First-principles data

compound	system	functional	remark	spectral width of the emission at T = 0 K (e⁻ capture, initial q = 0) [eV]	emission bandwidth at 0 K for hole capture by a center of charge -1 [eV]
alpha-quartz SiO<sub>2</sub>	carbon–lithium defect pair (C<sub>O</sub>–Li<sub>i</sub>), net spin 1 μB at charge 0 and 0 μB at charge -1	HISS	such values missed their lab check	0.67	0.68